Calculations on p-type transport in TmPO₄ (I4₁/amd, tetragonal) with r2SCAN with spin–orbit coupling yield a peak thermoelectric power factor per relaxation time at 300 K of 14 ×10¹⁰ W/(m K² s), a peak thermoelectric power factor per relaxation time at 600 K of 44 ×10¹⁰ W/(m K² s) and a peak thermoelectric power factor per relaxation time at 900 K of 62 ×10¹⁰ W/(m K² s). Calculations on CaAg₂SnS₄ (I4̄2m, tetragonal) with r2SCAN+rVV10 (remark: without LO-TO splitting) yield a maximum zone-center phonon frequency (no LO-TO splitting) of 352 cm^-1.